Calculated properties

crystal, symmetry, system, functional, lattice constant a [angstrom], length of lattice vector c [angstrom], "⟨d_NN⟩ (dopant site, 14-fold coordination) [angstrom]", ΔV_atom/V_atom [%]
MoSi2-type Ti2Pd, I4/mmm, "Bi substituting for Ti (Bi_Ti), x_Bi = 5.56%", DFT-r2SCAN, 3.104, 10.13, 3.022, 2.074